Computed values

According to DD-RSH-CAM, oxygen-site arsenic (As_O) in rhombohedral barium titanium oxide has a nearest-neighbour As–Ti distance, charge state 0 of 2.37 Å, an As off-site displacement, q = 0 of 0.10 Å, a nearest-neighbour As–Ti distance, charge state -1 of 2.30 Å and an As off-site displacement, q = -1 of 0.09 Å.